With r2SCAN+rVV10, we obtain for the (012) facet of SnC6P2H18Cl4 (space group P2_1/c) a surface energy per unit area of 0.15 J/m².
With r2SCAN+rVV10, we obtain for BaMnPF (space group P4/nmm) a magnetization M of 0.00 μB/atom.
With DFT-r2SCAN, we obtain for PuTa2Ru3 (space group P-3m1) (remark: the magnetic order is undecided) a largest atomic magnetic moment of 4.51 μB, a net magnetization of 0.50 T and an abs(P(EF)) of 11 %.
With DFT-r2SCAN, we obtain for double perovskite Ca3WO6 a r2SCAN high-frequency relative permittivity of 4.04.
With DFT-r2SCAN, we obtain for GdThTe6 (space group Amm2) a modulus of elasticity in shear of 18 GPa and a modulus of elasticity of 46 GPa.
With DFT-r2SCAN, we obtain for ordered Cd0.2Zn0.8S (space group P3m1) a volume of 20.7 Å3/atom.
With DFT-r2SCAN, we obtain for Ta2NbAu2 (space group I4/mmm) a volume of 17.6 Å3/atom.
With r2SCAN+rVV10, we obtain for Ca2Pt3O8 (space group R-3m) a magnetization M of 0.00 μB/atom.